compound	method	remark	result
one He atom on free-standing monolayer 1H-MoS2 with O in place of one S of the upper face	transition-state theory on HSE06-D3(BJ) on r2SCAN+rVV10 geometries	not checked against measurements; rough, by a factor of ten or more; no tunnelling	log10(rate/s⁻¹) for single-pore barrier crossing from the gas (p = 1 bar, T = 25 °C) -85.8; log10(rate/s⁻¹) for single-pore barrier crossing from the gas (p = 1 bar, T = 400 °C) -34.3
single Se atom on free-standing graphene, V6 pore, 6 rim C–H terminations (one H per rim atom)	transition-state theory on HSE06-D3(BJ) on r2SCAN+rVV10 geometries	not checked against measurements; the atom probably desorbs more easily than it passes; rough, by a factor of ten or more; no tunnelling	log10 of the jump frequency in s⁻¹ from the landing site over the through-membrane barrier at 25 °C -11.2; log10 of the jump frequency in s⁻¹ from the landing site over the through-membrane barrier at 400 °C 1.9